compound	system	method	remark	result
interstitial H in non-crystalline In-Sn oxide of metal ratio In:Sn = 1:1	site-averaged	HISS + transition-state theory with r2SCAN prefactors	a learned potential made the glass; not checked against measurements	base-10 logarithm of the transition-state-theory rate (per second) of the lowest-barrier proton migration step to another O, q = +1, 100 °C 2.7; base-10 logarithm of the transition-state-theory rate (per second) of the lowest-barrier proton migration step to another O, q = +1, 250 °C 5.7; base-10 logarithm of the transition-state-theory rate (per second) of the lowest-barrier proton migration step to another O, q = +1, 400 °C 7.4
interstitial F in non-crystalline In-Ga oxide of metal ratio In:Ga = 1:2	site-averaged	HISS + transition-state theory with r2SCAN prefactors	a learned potential made the glass; not checked against measurements; a lower hop is often missed; one hop doesn't show how mobile it is	log10(rate/s⁻¹) of the lowest-barrier F hop to a new site, q = -1, T = 100 °C -2.6; log10(rate/s⁻¹) of the lowest-barrier F hop to a new site, q = -1, T = 250 °C 1.9; log10(rate/s⁻¹) of the lowest-barrier F hop to a new site, q = -1, T = 400 °C 4.3
one H substituting for O in amorphous SnO2	site-averaged	HSE06 (relaxed in HSE06) + transition-state theory with r2SCAN prefactors	a learned potential made the glass; not checked against measurements; in r2SCAN it would probably ionise first at some sites	lg(k/s⁻¹) for the lowest-barrier H jump from metal to metal at 100 °C in charge state +1 -7.6; lg(k/s⁻¹) for the lowest-barrier H jump from metal to metal at 250 °C in charge state +1 -1.6; lg(k/s⁻¹) for the lowest-barrier H jump from metal to metal at 400 °C in charge state +1 1.8
oxygen vacancy in amorphous indium–aluminum–zinc oxide (In:Al:Zn atomic ratio 3:1:2)	site-averaged	HISS + transition-state theory with r2SCAN prefactors	a learned potential made the glass; not checked against measurements	base-10 logarithm of the transition-state-theory rate (per second) for the lowest-barrier vacancy hop, q = +2, 100 °C 3.8; base-10 logarithm of the transition-state-theory rate (per second) for the lowest-barrier vacancy hop, q = +2, 250 °C 6.4
a-In-Sn-Zn-O (In:Sn:Zn = 4:1:1) containing an H_i defect	site-averaged	HSE06 + transition-state theory with r2SCAN prefactors	a learned potential made the glass; not checked against measurements	base-10 logarithm of the transition-state-theory rate (per second) of the lowest-barrier proton migration step to another O, q = +1, 100 °C 6.4; base-10 logarithm of the transition-state-theory rate (per second) of the lowest-barrier proton migration step to another O, q = +1, 250 °C 8.2
an O vacancy holding two H in amorphous In-Ga-Zn oxide (In:Ga:Zn = 1:4:1)	mean over sites	r2SCAN + transition-state theory	a learned potential made the glass; not checked against measurements	lg(k/s⁻¹) for the lowest-barrier H jump from metal to metal at 100 °C in charge state 0 1.8; lg(k/s⁻¹) for the lowest-barrier H jump from metal to metal at 250 °C in charge state 0 5.0
an O vacancy in amorphous In-Ga-Zn oxide (In:Ga:Zn = 5:1:6)	mean over sites	DD-PBE0 + transition-state theory with r2SCAN prefactors	a learned potential made the glass; not checked against measurements; leaves out hops that are too fast for the theory, which lowers the mean	base-10 logarithm of the transition-state-theory rate (per second) for the lowest-barrier vacancy hop, q = +2, 250 °C 7.7; base-10 logarithm of the transition-state-theory rate (per second) for the lowest-barrier vacancy hop, q = +2, 400 °C 8.9
an interstitial N2 molecule in amorphous InGaZnO4	mean over sites beside voids	r2SCAN + transition-state theory	a learned potential made the glass; not checked against measurements; a lower hop is often missed; one hop doesn't show how mobile it is	log10 rate of the lowest-barrier N2 diffusion hop, in s⁻¹, charge state 0, T = 100 °C -9.8; log10 rate of the lowest-barrier N2 diffusion hop, in s⁻¹, charge state 0, T = 250 °C -3.5; log10 rate of the lowest-barrier N2 diffusion hop, in s⁻¹, charge state 0, T = 400 °C 0.0
interstitial H in non-crystalline In-Si oxide of metal ratio In:Si = 5:1	site-averaged	HISS + transition-state theory with r2SCAN prefactors	a learned potential made the glass; not checked against measurements; only 6 of 18 sites gave a value; in r2SCAN it would probably ionise first at some sites; a larger cell would probably lower r2SCAN's barrier at some sites	common logarithm of the jump frequency in s⁻¹, lowest-barrier step from H on a metal to a hydroxyl group, charge -1, 100 °C -0.8; common logarithm of the jump frequency in s⁻¹, lowest-barrier step from H on a metal to a hydroxyl group, charge -1, 250 °C 3.2; common logarithm of the jump frequency in s⁻¹, lowest-barrier step from H on a metal to a hydroxyl group, charge -1, 400 °C 5.5
Cl_i in a-Ga2O3	site-averaged	HISS + transition-state theory with r2SCAN prefactors	a learned potential made the glass; not checked against measurements; a lower hop is often missed; one hop doesn't show how mobile it is	log10(rate/s⁻¹) of the lowest-barrier Cl hop to a new site, q = -1, T = 100 °C -13.4; log10(rate/s⁻¹) of the lowest-barrier Cl hop to a new site, q = -1, T = 250 °C -5.8; log10(rate/s⁻¹) of the lowest-barrier Cl hop to a new site, q = -1, T = 400 °C -1.7
interstitial O in non-crystalline Ga-Zn oxide of metal ratio Ga:Zn = 2:1	site-averaged	HSE06 (relaxed in HSE06) + transition-state theory with r2SCAN prefactors	a learned potential made the glass; not checked against measurements; it may sooner change its charge at most sites; a lower hop is often missed	log10 of the lowest-barrier rate, s⁻¹, for relocating the O-O bond onto another O pair, charge state 0, T = 100 °C -5.7; log10 of the lowest-barrier rate, s⁻¹, for relocating the O-O bond onto another O pair, charge state 0, T = 250 °C -0.3; log10 of the lowest-barrier rate, s⁻¹, for relocating the O-O bond onto another O pair, charge state 0, T = 400 °C 2.7
interstitial Cl in amorphous In-Zn oxide (In:Zn = 1:2)	mean over sites	HISS + transition-state theory with r2SCAN prefactors	a learned potential made the glass; not checked against measurements; a lower hop is often missed; one hop doesn't show how mobile it is	log10(rate/s⁻¹) of the lowest-barrier Cl hop to a new site, q = -1, T = 100 °C -1.5; log10(rate/s⁻¹) of the lowest-barrier Cl hop to a new site, q = -1, T = 250 °C 2.5; log10(rate/s⁻¹) of the lowest-barrier Cl hop to a new site, q = -1, T = 400 °C 4.7
an O vacancy in amorphous In-Ga oxide (In:Ga = 1:5)	mean over sites	DD-PBE0 + transition-state theory with r2SCAN prefactors	a learned potential made the glass; not checked against measurements; leaves out hops that are too fast for the theory, which lowers the mean	base-10 logarithm of the transition-state-theory rate (per second) for the lowest-barrier vacancy hop, q = +2, 100 °C 1.9; base-10 logarithm of the transition-state-theory rate (per second) for the lowest-barrier vacancy hop, q = +2, 250 °C 5.1; base-10 logarithm of the transition-state-theory rate (per second) for the lowest-barrier vacancy hop, q = +2, 400 °C 6.8
a-In-W-Zn-O (In:W:Zn = 3:1:2) containing an H_i defect	site-averaged	DD-PBE0 + transition-state theory with r2SCAN prefactors	a learned potential made the glass; not checked against measurements	base-10 logarithm of the transition-state-theory rate (per second) of the lowest-barrier proton migration step to another O, q = +1, 100 °C 4.1; base-10 logarithm of the transition-state-theory rate (per second) of the lowest-barrier proton migration step to another O, q = +1, 250 °C 6.6; base-10 logarithm of the transition-state-theory rate (per second) of the lowest-barrier proton migration step to another O, q = +1, 400 °C 8.0
a-In-Ga-Zn-O (In:Ga:Zn = 1:1:4) containing an O_i defect	site-averaged	HISS + transition-state theory with r2SCAN prefactors	a learned potential made the glass; not checked against measurements; it may sooner change its charge at most sites; a lower hop is often missed	log10 of the lowest-barrier rate, s⁻¹, for relocating the O-O bond onto another O pair, charge state 0, T = 100 °C -10.0; log10 of the lowest-barrier rate, s⁻¹, for relocating the O-O bond onto another O pair, charge state 0, T = 250 °C -3.4; log10 of the lowest-barrier rate, s⁻¹, for relocating the O-O bond onto another O pair, charge state 0, T = 400 °C 0.4
interstitial N2 in an amorphous In–Ga–Zn oxide with atomic ratio In:Ga:Zn = 2:3:1	void-adjacent site average	HSE06 + transition-state theory with r2SCAN prefactors	a learned potential made the glass; not checked against measurements; a lower hop is often missed; one hop doesn't show how mobile it is	log10 rate of the lowest-barrier N2 diffusion hop, in s⁻¹, charge state 0, T = 100 °C -16.2; log10 rate of the lowest-barrier N2 diffusion hop, in s⁻¹, charge state 0, T = 250 °C -8.0; log10 rate of the lowest-barrier N2 diffusion hop, in s⁻¹, charge state 0, T = 400 °C -3.4